Simulation summary

r2SCAN+U+rVV10 gives FeLaI5Br (P1) a formation energy per atom of -1.02 eV per atom.

r²SCAN gives Ir3Si (P4/mbm) a V/N of 13.7 Å³/atom.

r2SCAN+rVV10 predicts that AlCsTe2 (C2/c) has a V/N of 40.0 Å³/atom.

r²SCAN predicts that Ba2Mn3As4 (Ibam) has a formation energy per atom of -0.89 eV per atom.

r2SCAN+D4 gives Bi2Sb4Te7Se2 (P-3m1) a formation energy per atom of -0.20 eV per atom.

When ThTi2O6 (C2/m) is measured, the density is 6.08 g/cm³ (β, brannerite, single crystal, from lattice constants, X-ray). HSE gives thorium titanate (C2/m) a calculated minimum direct energy gap of 4.99 eV, a crystallographic density D_x of 6.11 g/cc and a ΔE vs. competing phases of -2 meV atom⁻¹.

GGA-PBEsol gives Cd2Ba6Li2S9 (P3m1) a magnetic moment of 0.00 μB per atom.

r²SCAN predicts that RaNbO3 (Pm-3m) has a formation energy per atom of -3.01 eV per atom.

HSE predicts that La2CuInSe5 (Cmc21) has a calculated energy band gap of 0.60 eV.

r2SCAN+U gives CoAg2Cl4 (I-42m) a formation energy per atom of -0.78 eV per atom.

r2SCAN+U predicts that CrSiO3 (Pmma) has a V/N of 12.4 Å³/atom.

r²SCAN gives LiPbBO3 (P3) a magnetic moment of 0.00 μB per atom.